Computed values

Within PBEsol, HfBe2 (P6/mmm) is found to have a computed Eg of 0.00 eV.